First-principles data

According to MACE-MPA-0 (machine-learned potential), SnCo2Ag (No. 25) has a lowest zone-center optical phonon frequency (negative if imaginary) of 62.24 1/cm.
According to MACE-MPA-0 (machine-learned potential), AlGaScN3 (No. 107) (uniaxial [110] strain of +3%) has a volume per atom of 10 Å^3/atom.
According to PBE+U, SrCrI6O18 (R3) has a volume per atom of 16 Å^3/atom.
At the GGA-PBEsol level, MoSnSrO6 (No. 149) shows an ε_s of 21.